Ra₂AcNbO₆ (space group R3, #146) / r2SCANh / E_form: -3.10 eV atom⁻¹
cobaltous chloride (CoCl₂) (space group P4₂/nmc, #137) / r2SCAN / E_form: -0.99 eV atom⁻¹ [experiment: CoCl2 (R-3m): formation enthalpy = -325.4 kJ/mol (298 K)]
Sb2O3 (space group C2/m) / PBE / E_form: -1.26 eV atom⁻¹ [experiment: Sb4O6 (senarmontite, Fd-3m): formation enthalpy = -344.3 kcal/mol (298 K)]
TlAlSe2 (space group I4/mcm) / HSEsol / E_form: -0.84 eV atom⁻¹
TlBiSeBr2 (space group P21/m) / rev-vdW-DF2 / E_form: -0.64 eV atom⁻¹
V₂ON (space group R3̄m, #166), nonmagnetic calculation / PBE / E_form: -1.36 eV atom⁻¹
ZnMnF₅ (space group C2/c, #15) / r2SCAN+U+rVV10 / E_form: -2.61 eV atom⁻¹
Fr2Rb2V3F10 (space group C2/m) / r2SCAN+U / E_form: -2.98 eV atom⁻¹
CaNbVO₆ (space group Cm, #8) / r2SCAN / E_form: -2.95 eV atom⁻¹
Ta₃BeB₅ (space group R32, #155) / r2SCAN / E_form: -0.72 eV atom⁻¹
Sr₂CuFeN₂ (space group P4₂/mnm, #136) / r2SCAN / E_form: -0.55 eV atom⁻¹
Sr₃Ni₂O₅F₂ (space group I4/mmm, #139) / r2SCAN / E_form: -2.48 eV atom⁻¹
Fr4CsAgBi2 (space group R-3m) / r2SCAN+rVV10 / E_form: -0.44 eV atom⁻¹
Li₂LaBO₄ (space group I4̄2m, #121) / r2SCAN / E_form: -2.79 eV atom⁻¹
CaCuBi (space group P6₃mc, #186) / r2SCAN / E_form: -0.57 eV atom⁻¹
Hf5Zr4C (space group P-3m1) / r2SCAN / E_form: -0.17 eV atom⁻¹
Cd3V2O8 (space group C2/m) / r2SCAN / E_form: -2.04 eV atom⁻¹
FeNF₃ (space group I4₁md, #109) / r2SCAN+U / E_form: -2.09 eV atom⁻¹
Ra₃CoO₅ (space group I4/mcm, #140) / r2SCAN+U / E_form: -2.27 eV atom⁻¹
LiSrGdTe₃ (space group Cmcm, #63) / PBE / E_form: -1.44 eV atom⁻¹
HoAu₃ (space group C2/m, #12) / r2SCAN / E_form: -0.77 eV atom⁻¹
CoAsO4 (space group P21/c), no spin / r2SCAN+U / E_form: -1.31 eV atom⁻¹
GdCuZnP₂ (space group P3m1, #156) / r2SCAN / E_form: -0.89 eV atom⁻¹
AcCmO₃ (space group P3m1, #156) / r2SCAN / E_form: -3.53 eV atom⁻¹
MnCoIr2 (space group P4/mmm) / r2SCAN / E_form: -0.16 eV atom⁻¹
ordered NiTe₀.₅Se₁.₅ (space group P2₁, #4) / r2SCAN / E_form: -0.27 eV atom⁻¹
Ca₂CoO₄ (space group P2₁/c, #14) / r2SCAN+U / E_form: -2.29 eV atom⁻¹
OsC₃O₃I₃ (space group P1̄, #2) / r2SCAN+D3 / E_form: -0.57 eV atom⁻¹
Th₂O₂NH (space group P4̄m2, #115) / r2SCAN / E_form: -2.81 eV atom⁻¹
LiC2 (space group P6/mmm) / PBE / E_form: 0.18 eV atom⁻¹
BeNi₂F₉ (space group P1, #1) / r2SCAN+U / E_form: -2.07 eV atom⁻¹
RhPt₇B (space group I4mm, #107) / r2SCAN / E_form: -0.04 eV atom⁻¹